DFT results

When InAlCd4Sr2Si2 (C2) is calculated with DFT-r2SCAN, the average volume per atom is 23.9 Å3/atom.
We ran PET-OMat-S (machine-learned potential) on Zn3InAlSe5S (R3) and found that its average volume per atom is 24.9 Å3/atom.
When Al3W8B (P422) is calculated with PET-OMat-S (machine-learned potential), the average volume per atom is 14.8 Å3/atom.
We ran MACE-MPA-0 (machine-learned potential) on rhombohedral AlBiO3 and found that its average volume per atom is 11.6 Å3/atom.
We ran DFT-PBEsol on Ga3InPSb3 (P3m1) (+1% axial strain in the [0001] direction) and found that its average volume per atom is 28.0 Å3/atom.
When Zn5Au (P-62m) ((0001) biaxial strain, ε = -0.5%) is calculated with DFT-r2SCAN, the average volume per atom is 14.4 Å3/atom.
When In2GaN3 (P-3m1) (+1.5% uniaxial strain along [0001]) is calculated with DFT-r2SCAN, the average volume per atom is 11.7 Å3/atom.
When Al3Ga2As5 (C2) is calculated with BEEF-vdW, the average volume per atom is 23.9 Å3/atom.
When MgC2 (P42/mnm) is calculated with rev-vdW-DF2, the average volume per atom is 12.7 Å3/atom.
We ran mBEEF on ZnNiRhSc (F-43m) and found that its average volume per atom is 14.2 Å3/atom.
We ran DFT-PBEsol on GaHg2Y3 (P4/mmm) and found that its average volume per atom is 23.8 Å3/atom.
We ran optB86b-vdW on Sn5Si2C (P3m1) (at 2 GPa) and found that its average volume per atom is 25.6 Å3/atom.